First-principles data

## (100) GeSi3 surface in P-4m2, slab thickness 13.6 Å, H-passivated
hybrid DFT (HSE06) results
calculated smallest direct gap: 1.423 eV

## Pd3Se2Te8Ti2 in P3m1, neutral vacancy on the Te sublattice (VTe) (site 8 of 8), 45-site supercell
rVV10 results
density of states N(E) averaged over approximately EF ± 0.4 eV: 0.658 states/eV per atom

## (11-20) O3OsTl surface in R-3, d_slab = 8.2 Å
hybrid DFT (HSE06) results
calculated band gap: 0.35 eV

## Ti3AgS6 in R-3, (11-20) surface, 11.7 Å film
DFT (LDA) results
calculated band gap: 0.00 eV

## Sr3Au2Sn in P4/mmm
PET-OMat-S (machine-learned potential) results
ΔHf: -0.70 eV atom⁻¹

## (001) CaPd2Sb surface in Pnma, d_slab = 9.1 Å
hybrid DFT (HSE06) results
density of states N(E) averaged over approximately EF ± 0.2 eV: 0.342 states/eV per atom

## (010) AlInSb2 surface in Cm, d_slab = 5.6 Å
DFT (PBEsol) results
average nearest-neighbor distance: 2.893 Å
film thickness (nucleus to nucleus): 3.540 Å
smallest interatomic separation: 2.821 Å

## Hf3ZrS7Te in Pm, neutral S interstitial, 24-atom cell
HSE06+D3(BJ) results
remark: doubtful: the average over energy may be far from the value at the Fermi level itself, and can even change the other way
density of states N(E) averaged over approximately EF ± 0.4 eV: 0.049 states/eV per atom

## (110) C6Ta5W surface in C2/m, d_slab = 8.9 Å
hybrid DFT (HSE06) results
calculated band gap: 0.00 eV

## BN2Sc in P3m1
DFT (PBEsol) results
a-axis length: 3.044 Å
cell length c: 4.980 Å
mass per unit volume: 3.481 g/cm³
average nearest-neighbor distance: 1.688 Å
average bond length from Sc to its 4 closest atoms: 2.008 Å

## Al2CuMo5 in P-4m2, neutral vacancy on the Mo sublattice (VMo) (next to 4 Al, 2 Cu and 8 Mo), 32-atom supercell, elemental reference states
DFT (PBEsol) results
ΔEf: 2.10 eV

## (010) Hf2RuSi2 surface in C2/m, d_slab = 8.0 Å
hybrid DFT (HSE06) results
density of states N(E) averaged over approximately EF ± 0.2 eV: 0.498 states/eV per atom

## 2H-S2Ta in P6_3/mmc
DFT (LDA) results
density of states N(E) averaged over approximately EF ± 0.4 eV: 0.649 states/eV per atom

## (100) HfLaN3Nb surface in P2_1/m, d_slab = 11.1 Å
vdW-DF-C09 results
density of states N(E) averaged over approximately EF ± 0.2 eV: 0.395 states/eV per atom

## stannite Cu2HgSiTe4 in I-42m, substitutional Ru on the Si site (RuSi), on 1 of 5 sublattice sites
r2SCAN+D3(BJ)-ATM results
energy of substitution: 0.87 eV

## (100) GdMn2Si2 surface in I4/mmm, d_slab = 5.8 Å
DFT (PBEsol) results
vacuum work function: 3.99 eV

## (001) Ni4Pd surface in C2/m, d_slab = 5.3 Å
DFT (PBEsol) results
density of states N(E) averaged over approximately EF ± 0.2 eV: 1.865 states/eV per atom
spin polarization ratio near the Fermi energy: -79.97 %
maximum site-projected spin moment: 0.799 Bohr magnetons

## H2Cd2O3 in P-3m1
HSE06+D3 results
calculated band gap: 2.19 eV

## scheelite-type O4SrW, substitutional Lu on the Sr site (LuSr), with 25% lutetium
DFT (LDA) results
remark: doubtful: the moment doesn't fit the electron count, so bands are partly filled on this k-mesh
cell spin magnetic moment: 0.697 Bohr magnetons
maximum site-projected spin moment: 0.430 Bohr magnetons

## AsGa in P4_2/mnm, substitutional Ge on the As site (GeAs), on 1 of 16 sublattice sites
vdW-DF-C09 results
remark: doubtful: it includes the strain energy of another functional's geometry
energy of substitution: 1.09 eV

## As6BGa5 in P1, substitutional S on the As site (SAs) (site 5 of 6), on 1 of 24 sublattice sites
DFT (PBEsol) results
remark: doubtful
energy of substitution: -0.16 eV

## Al3Au2Hf2RhZr in Amm2
DFT (PBEsol) results
bulk elastic modulus: 156 GPa

## CaGa2PdPt in I-4m2
hybrid DFT (HSE06) results
density of states N(E) averaged over approximately EF ± 0.4 eV: 0.408 states/eV per atom

## (101) MnSiTa4 surface in P4/mcc, d_slab = 5.8 Å
DFT (PBEsol) results
E_surf: 2.83 J/m²

## F3HMgRb2 in Immm
hybrid DFT (HSE06) results
a-axis length: 4.096 Å
unit-cell parameter b: 4.090 Å
cell length c: 13.91 Å
mass per unit volume: 3.611 g/cm³
average nearest-neighbor distance: 2.268 Å
smallest interatomic separation: 1.997 Å

## SrMn2F6 in P-31m, neutral Li interstitial, 27-atom cell
DFT (r2SCAN) results
remark: doubtful: the moment doesn't fit the electron count, so bands are partly filled on this k-mesh
calculated widest DOS gap near the Fermi level EF: 2.521 eV
calculated energy gap between occupied and unoccupied states: 0.000 eV

## CN6Ta5W2 in P3m1, substitutional Nb on the Ta site (NbTa) (site 3 of 5), with 6.67% niobium
r2SCAN+SOC results
density of states N(E) averaged over approximately EF ± 0.4 eV: 0.288 states/eV per atom

## Al2O6Zn3 in R3m
DD-RSH-CAM results
calculated widest DOS gap near the Fermi level EF: 5.350 eV
calculated energy gap between occupied and unoccupied states: 5.350 eV

## KLiSbTl in R3m
DFT (PBEsol) results
ΔHf: -0.37 eV atom⁻¹

## YScAlIn3Te6 in C2
DFT (LDA) results
calculated band gap: 0.00 eV

## Hf3S2Se6Ti in P3m1, substitutional As on the Se site (AsSe) (site 4 of 6), on 1 of 18 sublattice sites
r2SCAN+D3(BJ) results
a-axis length: 3.670 Å
cell length c: 24.03 Å
mean distance between the dopant and its 3 nearest neighbours: 2.635 Å
per-atom volume change ΔV/V0: -1.410 %

## BiSeSn in P3m1, substitutional Pb on the Bi site (PbBi) (next to 3 Bi and 3 Se), on 1 of 8 sublattice sites
PET-OMAD-S (machine-learned potential) results
remark: doubtful: it includes the strain energy of another functional's geometry
energy of substitution: -0.04 eV